First-principles data

We ran r2SCAN on trigonal Y2CN2O2 in P-3m1, #164 and found that its a-axis length is 3.708 Å and its unit cell dimension c is 8.180 Å. We ran r2SCAN on hexagonal PtPd5 in P-6m2, #187 and found that its a-axis length is 2.738 Å, its unit cell dimension c is 13.91 Å, its mass density is 13.38 g/cm^3, its average distance from each atom to its closest neighbor is 2.738 Å and its closest atom–atom distance is 2.738 Å. When the Pb_Hg defect in monoclinic Cd2HgTe3 in Cc, #9 (1 of 6 replaced) is calculated with r2SCAN, the a-axis length is 8.076 Å, the cell length b is 13.99 Å, the unit cell dimension c is 8.102 Å, the average bond length at the dopant site (4 nearest neighbors) is 3.101 Å and the change in average atomic volume is 1.837 %. When hexagonal Ca2Cu3Zn in P63/mmc, #194 is calculated with r2SCAN, the a-axis length is 5.362 Å, the unit cell dimension c is 8.513 Å, the mass density is 5.267 g/cm^3, the average distance from each atom to its closest neighbor is 2.766 Å and the closest atom–atom distance is 2.619 Å.